Computed values

half-Heusler HfNiSn (space group F-43m), temperature: 300, doping: 20 by scattering in proportion to the density of states in r2SCAN with spin-orbit coupling → Seebeck coefficient at 300 K and an electron concentration of 10²⁰ cm⁻³ with a scattering rate proportional to the density of states -129 μV/K, p-type Seebeck coefficient S (10²⁰ cm⁻³, 300 K, DOS-proportional scattering) 109 μV/K